Calculations on Sb on Sn's site next to Zn on Sn's site in rutile SnO2 in P42/mnm (charge 0, spin 1/2, about Cs symmetry, nucleus: Sn with 6 O at 2.01 to 2.08 Å, 4.69 Å from the atom with the most spin) with HSE (remark: the isotropic part lacks core polarization) yield a Fermi contact term of the ¹¹⁹Sn hyperfine interaction of 15.7 MHz and an axial component b of the tin-119 hyperfine tensor (A∥ = A$_{iso}$ + 2b) of 0.35 MHz.